First-principles data

With HSE06 (relaxed in HSE06), we obtain for interstitial O in amorphous In-Zn-O with an In/Zn atomic ratio of 1/5 (at a site where it rests at charge 0 as a peroxide ion, with O bonded to In at 2.19 Å, Zn at 2.32 Å, and O bonded to Zn at 1.99 Å, Zn at 2.02 Å, In at 2.34 Å) (remark: a learned potential made the glass; not checked against measurements, and a related check on crystals missed; one site in one model; includes a lasting rearrangement of the glass) a (-1/0) CTL below the CBM of 0.99 eV, a (-2/0) CTL above the VBM of 1.03 eV and a (-1/0) CTL above the VBM of 1.08 eV.

Calculations on Ir on Ge's site in diamond-cubic Ge (Fd-3m) with r²SCAN with HSE06 band edges (remark: a further charge may be stable; this method missed its lab check) yield a most positive thermodynamically stable charge state of 1 e and a q_min (lowest stable charge state) of -1 e.

Calculations on polar orthorhombic (Pca21) HfO2 with Zr on 50% of the cation sites (stress-free, one quasi-random Hf16Zr16O64 cell, uniform polarization reversal with oxygen crossing the cation planes, through Pbcm) with r²SCAN+rVV10 (remark: this method missed its lab check; real films switch at far lower fields) yield an intrinsic coercive field from max. dE/dP along the path, forward switching of 15.5 MV/cm and a theoretical intrinsic coercivity from the steepest slope of the polarization-reversal path, backward of 15.6 MV/cm.

Calculations on an O atom (bonded to 1 In, 1 Ga and 1 Zn; 3.19 Å from the defect) at an O vacancy (charge 0; the missing O was bonded to 1 Ga and 2 Zn; nearest metals Ga at 1.6 Å, Zn at 1.7 Å, Zn at 2.1 Å, Zn at 2.9 Å and Ga at 3.0 Å) in low-density amorphous InGaZnO4 (5.24 g/cm³) with HSE06 on r²SCAN geometries (remark: such values missed their lab check; a learned potential made the glass; includes a lasting rearrangement of the glass) yield a C_Q(¹⁷O) of 4.33 MHz.

With ωB97M-V/SMD//B3LYP-D4, we obtain for the third intermediate in the aqueous cleavage of the Ti-O bond of Ti(OH)3-OTi(OH)3 (a cluster model of TiO2) by HO2⁻ (keeping its O-O bond) (3 further explicit waters, etchant at 1 mol/L, a path on which the metal first binds the new group; at this point: with the bond whole and a new group other than water on the metal) a Ti-O WBO (bond to leaving group) of 0.91, an IAO charge on the central Ti atom of 1.46 e and a net atomic charge of the leaving O from IAO population analysis of -0.78 e.

Calculations on the reaction O-H* + AlMe3 → O-AlMe2* + CH4 (AlMe3 = trimethylaluminium) on model SiOCH: methylated a-SiO2, 2.8 Si-CH3 nm⁻², 1.4 OH nm⁻² (10 Pa gas pressure, 1.45 nm² cell) with transition-state theory on r²SCAN+rVV10 (remark: this method missed its lab check on sticking probabilities; one patch of a glass that a learned potential made; the slab may have a lower form) yield a log10(net TOF / s⁻¹) at 150 °C, without competing reactions of 4.5, a log10(net TOF / s⁻¹) at 250 °C, without competing reactions of 4.3, a log10(net TOF / s⁻¹) at 350 °C, without competing reactions of 3.9 and a log10(net TOF / s⁻¹) at 450 °C, without competing reactions of 3.4.

With RPBE on PBEsol geometries, we obtain for Cu on Al's site at the 1/2⟨110⟩ 60° dislocation in Al (Fm-3m) (Burgers vector 1/2⟨110⟩, line along ⟨110⟩, glide plane (111), one defect per 8.5 Å of line) (remark: the same calculation in r2SCAN missed its lab check) a segregation energy to the dislocation, sign chosen so that positive means attraction of 0.17 eV.

With LAK on r²SCAN geometries, we obtain for a Ga atom (bonded to 4 O; 3.72 Å from the defect) at interstitial H (charge -1; as H on metal; nearest metals Zn at 1.6 Å, Ga at 1.8 Å, Zn at 2.8 Å, Zn at 2.9 Å and Ga at 2.9 Å) in In-Ga-Zn oxide (amorphous, 1:3:2 metal atomic ratio) (remark: such values missed their lab check; a learned potential made the glass; usually not the lowest form at this charge) a NQCC C_Q for Ga-71 of -13.5 MHz.

Calculations on [Cu(NH2OH)2(H2O)4]2+ in water (octahedral, doublet, ligand bound by 1 O on N and 1 amine N, protonated at O on N and amine N; ligand, in any protonation state: hydroxylamine) with ωB97M-V/SMD//B3LYP-D4 with no outer waters yield a Wiberg bond order from Cu to the ligand's O on N of 0.25, a Wiberg bond order between copper and the ligand's amine nitrogen of 0.26, a lowest Wiberg index between copper and an aqua ligand of 0.05 and a maximum copper–water bond order (Wiberg) of 0.16.

With HSE06 ΔSCF on r²SCAN geometries, we obtain for a Ga atom (with a share of the trapped electrons; neighbours O at 1.85, 1.90 and 1.90 Å; nearest metal Ga at 2.58 Å; 1.67 Å from the defect) at an O vacancy (charge 0; the missing O was bonded to 3 Ga; nearest metals Ga at 1.5 Å, Ga at 1.7 Å, Ga at 2.2 Å, Ga at 3.3 Å and Ga at 3.5 Å) in a-Ga2O3 (remark: not checked against measurements; a learned potential made the glass) a Ga 2p BE shift vs. mean Ga BE of the defect-free film of -0.21 eV.

With r²SCAN, we obtain for an O atom (of a hydroxyl; neighbours Zn at 2.20 Å (which has 6 O), In at 2.22 Å (5 O), Zn at 2.30 Å (4 O), In at 2.53 Å (5 O); H at 0.984 Å; 0.98 Å from the defect) at interstitial H (charge -1; as a hydroxyl; nearest metals Zn at 2.2 Å, Zn at 2.7 Å, In at 2.7 Å, Zn at 2.7 Å and Zn at 2.8 Å) in In-Ga-Zn oxide (amorphous, 1:1:4 metal atomic ratio) (remark: not checked against measurements; a learned potential made the glass; it may ionize in a larger cell; metals trap two of the electrons, and in HSE06 such forms are almost never as stable as charge +1; without the cell's charged background, about 0.2 eV higher per unit of positive charge; with the core hole its sign may differ) a ΔE_B(O 1s, initial state) with respect to the pristine-film O average of 0.37 eV and an initial-state O 1s core-level shift (CLS) from the same atom's binding energy in the pristine structure of 0.31 eV.

Calculations on the gas-phase dissociative electron attachment e⁻ + ZrF3(NMe2) → ZrF2(NMe2)⁻ + F with PBE0-D3(BJ)//ωB97X-D3(BJ) (remark: not checked against measurements) yield a 0 K thermochemical threshold energy of 6.02 eV.

Calculations on *RuH(PF2)(PF3) → *Ru(PF2)(PF3) + *H over Ru(0001) with RPBE//rev-vdW-DF2 yield a forward activation barrier from the adsorbed reactant of 0.23 eV.

With one-shot HSE06 on r²SCAN+rVV10 orbitals and geometries, we obtain for a free-standing (112) slab of tetragonal (P42/nmc) HfO2 with 16 cation layers (orientation given in the axes of a 3.6 × 3.6 × 5.2 Å cell, both faces clean, constrained to its original symmetry) (remark: not checked against measurements) a ΔE_bulk of the parent phase relative to the m-phase (P21/c) of 155.5 meV per cation.

Calculations on AlMe2(OiPr) adsorbed on hydroxylated rutile SnO2(110), with 4.7 terminal OH and 4.7 bridging OH per nm² (coverage 0.78 per nm², reacted: AlC5H14O (with H from the surface, on O)) with r²SCAN+rVV10 (remark: not checked against measurements; depends on the slab's thickness; counts from the monomer, though the vapour can be largely dimers) yield a reactive adsorption energy relative to the gas-phase molecule (negative = exothermic) of -2.33 eV.

Calculations on the reaction C2H2(g) → C2H2* (addition to dangling bonds; one C atom bonds to each site) at two neighbouring atoms of a step's edge (bare Si and bare Si) on H-covered Si(001)-(2×1) with unrebonded SB step edges, apart from the reacting sites (4.73 nm² surface cell) with rev-vdW-DF2//r²SCAN+rVV10 (remark: not checked against measurements) yield a reaction energy from separated reactants to product of -3.32 eV.

With GGA-PBEsol, we obtain for P at the Σ3 (112)[1-10] symmetric tilt grain boundary in fcc Cu (one solute atom per 0.63 nm²) (remark: only its sign in r2SCAN was checked against measurements) a Rice-Wang change in cleavage work per impurity atom (negative when embrittling), impurity left in place on cleavage of -0.50 eV.

Calculations on the PF3/MoSi2(112) adsorption system (tetragonal phase, Si-terminated, 15.7 Si/nm² preadsorbed) (surface cell area 1.65 nm²) with optB88-vdW//rev-vdW-DF2 (remark: the same calculation in rev-vdW-DF2 missed its lab check on clean surfaces; the search may have missed a lower arrangement of the layer; the layer is metastable; the clean surface's cell may differ in width) yield an E_ads − E_ads(clean surface), positive if weaker of -0.15 eV.

With ωB97M-V//ωB97X-D3(BJ), we obtain for the gas-phase dissociation Se(CF3)⁺ → Se + CF3⁺ (remark: not checked against measurements) a fragmentation energy at 0 K of 1.63 eV.

With r²SCAN+rVV10//rev-vdW-DF2, we obtain for Ta(CH3)2Cl2* on Si-terminated TaSi2(10-12) (remark: the same calculation in rev-vdW-DF2 missed its lab check; the surface itself rearranges; some starts fell apart, so it may be short-lived) a formation energy w.r.t. Ta(s) + CH4(g) + HCl(g) + H2(g) of -1.54 eV.

With scalar-relativistic Hartree-Fock, we obtain for the O + In system (two neutral atoms in free space) (state: lowest found, energy reference: free atoms) (remark: not checked against measurements) an interaction energy at a separation of 0.5 Å of 803.0 eV, an interaction energy at a separation of 0.6 Å of 446.8 eV, an interaction energy at a separation of 0.7 Å of 261.4 eV, an interaction energy at a separation of 0.8 Å of 159.1 eV, an interaction energy at a separation of 0.9 Å of 99.59 eV and an interaction energy at a separation of 1 Å of 63.61 eV.

With GGA-PBEsol, we obtain for sphalerite-type AlN with La occupying 8.33% of the cation sublattice (stress-free, Al44La4N48 SQS supercell, one configuration) (remark: not checked against measurements) a relative energy with respect to the wurtzite phase of 41.6 meV per formula unit.

With B2GP-PLYP-D3(BJ)//ωB97X-D3(BJ), we obtain for the gas-phase electron-impact dissociative ionization e + IrO2Br2 → IrO2Br⁺ + Br + 2e (remark: not checked against measurements; spin-contaminated) a 0 K thermochemical threshold energy of 10.61 eV.

With GGA-PBEsol, we obtain for a SrTiO3–SrZrO3 perovskite superlattice with (001) orientation (1 and 1 cation planes in turn, stress-free, space group Pc, pseudocubic axes a ≤ b) (remark: not checked against measurements; omits the quantum motion that keeps real SrTiO3 non-polar) an average polar displacement of Ti along a of 0.123 Å, a mean Ti polar displacement ⟨u_b⟩ of 0.123 Å and an avg. Ti polar shift ∥ c of 0.015 Å.

Calculations on gaseous Co(allyl)(CO) (name: (allyl)(carbonyl)cobalt) with ωB97X-D3(BJ) yield a shortest Co–C bond length (central atom to ligand) of 1.807 Å, a max. central atom-ligand distance d(Co-C) of 2.189 Å and a C-Co-allyl angle of 143 degrees.

Calculations on the reaction CH2NH2* → CH2* + NH2* on Rh(111) with harmonic transition-state theory on rev-vdW-DF2 (remark: this method missed its lab check on barriers) yield a log10(k_f/s⁻¹) at 200 °C of -1.1, a log10(k_f/s⁻¹) at 300 °C of 1.5, a log10(k_f/s⁻¹) at 400 °C of 3.3 and a 300 °C reverse rate constant per site at unit coverages, log10(k/s⁻¹) of 0.7.

With ωB97M-V/SMD//B3LYP-D4, we obtain for Si–N bond cleavage by F⁻ in the silicon nitride cluster model Si(NH2)(OH)2-N(SiH3)2 in aqueous solution (3 additional explicit H₂O, etchant at 1 mol L⁻¹, associative reaction path) (remark: this method missed its lab check; ωB97M-V's Si-N barriers are far below those from measured etch rates) a maximum Gibbs energy rise from the reactants or any minimum to a later transition state at 25 °C of 80.2 kJ mol⁻¹, a lg(k/s⁻¹) per bond from Eyring theory at 25 °C and c(etchant) = 1 mol/L of -1.3 and a log k_2 (Eyring, per bond, k_2 in M⁻¹ s⁻¹, 25 °C, infinite dilution) of -1.3.

With RPBE, we obtain for a surface vacancy in fcc Ir(110) (bigger slab supercell, 160 atomic sites, without reconstruction) (remark: not checked against measurements) a formation energy E_f, bulk reference of 0.50 eV.

With PBE0-D3(BJ), we obtain for gaseous Ga(dmap)3 (dmap: 1-dimethylamino-2-propoxo) a total dipole moment of 0.97 D, an energy of the highest-lying occupied molecular orbital of -6.11 eV, a calculated HOMO–LUMO gap of 5.89 eV, a vibrational zero-point energy of 1363.0 kJ mol⁻¹, a standard molar entropy at 298 K of 730 J/(mol K) and a harmonic frequency of the mode with the highest IR intensity of 3009 1/cm.

With RPBE, we obtain for a 4-atom Ag cluster on bare WC(0001), ending in W (lowest form found, unreacted with the surface) (remark: the same calculation in r2SCAN+rVV10 missed its lab check; a larger cell may hold a lower, longer shape) an energy gain per atom on clustering of isolated adatoms (positive if clustering is favorable) of -0.03 eV, a detachment energy of one atom to an isolated adatom of 0.00 eV, an E_form per atom (vs. bulk metal) of -0.14 eV, a cluster binding energy per atom with respect to atoms in vacuum (> 0 if bound) of 2.15 eV and an E_frag (2 + 2 atoms, fragments adsorbed) of 0.19 eV.

Calculations on cubic Ni2Zn3Si (Fd-3m, cubic) (relaxed using the r2SCAN functional) with HSE06 + Boltzmann transport with a constant mean free path (remark: the same calculation in r2SCAN missed its lab check) yield a Hall carrier concentration n_H at 295 K (from the magnitude of the mean R_H) of 3.26 ×10²² cm⁻³ and a Hall mobility per nm of mean free path at 295 K of 1.47 cm² V⁻¹ s⁻¹.

With LAK, we obtain for cubic Pt3Al (relaxed using the r2SCAN functional) (remark: the lattice has imaginary phonons at 295 K in one or more functionals) a G/A (ballistic) across (001) of 0.754 ×10¹⁵ S/m², a G/A (ballistic) across (110) of 0.724 ×10¹⁵ S/m² and a G/A (ballistic) across (111) of 0.745 ×10¹⁵ S/m².